Simulation summary

Q: What does r2SCAN meta-GGA give for LiPbClF2 (Cmcm)?
A: The mean Bader charge (Li) is 0.92 e, the mean Bader charge (Pb) is 1.52 e, the mean Bader charge (Cl) is -0.75 e and the mean Bader charge (F) is -0.84 e.

Q: What does r2SCAN meta-GGA give for Mg3TcN4 (Pmn21)?
A: The mean Bader charge (Mg) is 1.70 e, the mean Bader charge (Tc) is 1.89 e and the mean Bader charge (N) is -1.75 e.

Q: What does r2SCAN meta-GGA give for La7Sn3N2 (Cmmm)?
A: The mean Bader charge (La) is 1.29 e, the mean Bader charge (Sn) is -1.80 e and the mean Bader charge (N) is -1.83 e.

Q: What does r2SCAN meta-GGA give for YCoGa3 (Pm-3m, No. 221)?
A: The mean Bader charge (Y) is 1.55 e, the mean Bader charge (Co) is -0.43 e and the mean Bader charge (Ga) is -0.37 e.